Computed values

Calculations on the dissociation of adsorbed N(CH$_3$)$_2$ into adsorbed CH$_3$NCH$_2$ and H on the Al/Ru-terminated RuAl(110) surface with r²SCAN+rVV10//rev-vdW-DF2 (remark: not checked against measurements; the slab's lower magnetic state isn't used) yield a ΔE$_r$ (each adsorbed species calculated separately) of -0.88 eV.

With r²SCAN on r²SCAN+rVV10 geometries, we obtain for an isolated slab with 6 metal-atom layers built from bulk ferroelectric Pca21 Hf$_{0.5}$Zr$_{0.5}$O$_2$ in the (111) orientation (polar axis c, Hf and Zr in alternate planes, 1×2 cell, with 2 × (OH⁻ added on the positive face and H⁺ added on the negative face), doped with 1 Si for Hf per 91 Å² cell, dopants in the middle layers) (remark: not checked against measurements; sensitive to the arrangement of H; its sign can depend on which middle layer the dopants took) a change in the vacuum level difference across the slab relative to the undoped slab (positively polarised face minus negatively polarised face) of 0.00 eV.

Calculations on a Zn atom (bonded to 4 O; to 5 O without the defect; 2.31 Å from the defect) at an O vacancy holding one H (charge -1; as H on metal; the missing O was bonded to 1 Ga and 3 Zn; nearest metals Zn at 1.8 Å, Zn at 1.9 Å, Ga at 2.3 Å, Zn at 2.4 Å and Zn at 3.3 Å) in amorphous gallium zinc oxide with an atomic Ga:Zn ratio of 1:2 with LAK on r²SCAN geometries (remark: such values missed their lab check; a learned potential made the glass; metals trap two of the electrons, and in HSE06 such forms are almost never as stable as charge +1; includes a lasting rearrangement of the glass) yield a ⁶⁷Zn NMR quadrupolar coupling parameter C_Q of -25.1 MHz.

Calculations on the band of the N-C stretch of CH3 bonded to N (mixed with the N-C stretch of CH2 bonded to C and N; C-C stretch of CH3 bonded to C; the highest in wavenumber of 3 such; one mode per cell) at the reacting site after the step N-H* + Hf(NEtMe)4 → N-Hf(NEtMe)3* + HNEtMe on AlN(10$\bar{1}$0) with 1 ML NH$_2$ atop surface Al and 1 ML H atop surface N (one per site) (0.9 nm² cell) with r²SCAN+rVV10 (remark: noisy force constants; the product may have lower forms) yield a ν̃_harm of 1139 cm^-1.

Calculations on a gain peak (mostly the antisymmetric Si-N stretch of NH bonded to two Si) in the infrared difference spectrum (after less before, reacting groups only, field normal to the surface, 20 cm-1 line width) of the step N-H* + SiPh(OMe)3 → N-SiPh(OMe)2* + MeOH on NH$_2$/NH-terminated β-Si$_3$N$_4$(0001) (6.0 NH$_2$ nm⁻², 6.0 NH nm⁻²) (1.5 nm² cell) with r²SCAN+rVV10 (remark: such values missed their lab check in r2SCAN+rVV10; the product may have lower forms) yield a ν̃_harm of 991 cm^-1.

Calculations on a single W impurity atom in a bond-switched amorphous SiO$_2$ network at ordinary density (charge 0, mean over cells) with HSE06 on r²SCAN geometries (remark: not checked against measurements; the glass is a bond-switching model; a lower path may be missing; an electronic state is unsure) yield a diffusion barrier for 10 Å of travel starting at the global-minimum site of 3.56 eV.

Calculations on a freestanding (112) thin film (t = 0.68 nm) of niobium monoarsenide (space group No. 109) (6 atomic layers, unlike faces with the top one Nb-terminated, with 3.2 H atoms/nm² adsorbed in an ordered layer on the top face) with PBEsol on rescaled r²SCAN geometries (remark: this method missed its lab check on elements' work functions) yield a work function Φ averaged over both faces of 4.32 eV.

With harmonic transition-state theory on optB88-vdW//rev-vdW-DF2, we obtain for the reaction CH3C(C)CH2* → CH3C(C)CH* + H* on Si-terminated Mo5Si3(110) (remark: the same calculation in rev-vdW-DF2 missed its lab check on barriers) a base-10 logarithm of the forward reaction rate constant in s⁻¹ at 200 °C of 1.2, a base-10 logarithm of the forward reaction rate constant in s⁻¹ at 300 °C of 3.5, a base-10 logarithm of the forward reaction rate constant in s⁻¹ at 400 °C of 5.1 and a log10 of the backward rate constant in site⁻¹ s⁻¹ at 300 °C and unit coverages of 3.6.

With PBEsol on r²SCAN+rVV10 geometries, we obtain for a freestanding ZrO$_2$ membrane with (101) faces and 6 cation layers, derived from the tetragonal P42/nmc polymorph (indexed on a 3.6 × 3.6 × 5.2 Å cell, with 2 H2O taken up on each face, doped with 1 Sr for Zr and 1 O vacancy per 45 Å² cell, dopants in the second cation layer) (remark: not checked against measurements; includes a lasting rearrangement of the host; sensitive to the arrangement of H) a change in E$_{vac}$(dopant side) − E$_{vac}$(far side) due to doping of -0.72 eV.

With r²SCAN+rVV10, we obtain for Sr-doped polar orthorhombic Hf$_{0.5}$Zr$_{0.5}$O$_2$ (Pca2₁) with Sr on 3.12% of cation sites and charge-compensating vacancies on 1.56% of O sites ((001) film at -2% biaxial strain, one quasi-random Zr16Hf15SrO63 cell, uniform polarization reversal with oxygen crossing the cation planes, through Pbcm) a transition-state volume per cation of 32.64 Å³ and a computed band gap (at the transition state) of 3.9 eV.

With ωB97M-V/SMD//B3LYP-D4, we obtain for the Ge-Ge bond oxidation of GeH(OH)$_2$-GeH$_3$ (germanium cluster model) by H$_2$O$_2$ with NH$_3$ in aqueous solution (3 further explicit waters, etchant at 1 mol/L, its parts already together, multistep oxidation) (remark: this method missed its lab check) an E$_{el}$(reactant complex) − E$_{el}$(separated reactants) of -46.0 kJ mol⁻¹, an electronic energy of the first transition state (Ge–O bond formation with hydrogen transfer) with respect to the isolated reactants of -15.0 kJ mol⁻¹, a ΔE$_{el}$(separated reactants → intermediate adduct) of -29.7 kJ mol⁻¹, a ΔE(TS2) relative to separated reactants, Ge-O formation with Ge-Ge and O-O cleavage and H transfer of 38.0 kJ mol⁻¹ and an electronic energy of the product complex relative to the isolated reactants of -421.1 kJ mol⁻¹.

Calculations on initially bare Ge(100), with buckled dimers (p(2×2)), after adsorbing 6.3 I per nm² (1.28 nm² cell) with r²SCAN+rVV10 (remark: this method missed its lab check on level shifts) yield an E$_v$ of the slab's upper half relative to E$_{vac}$ of -5.54 eV and an E$_{CBM}$ − E$_{vac}$ for the slab's top half of -4.41 eV.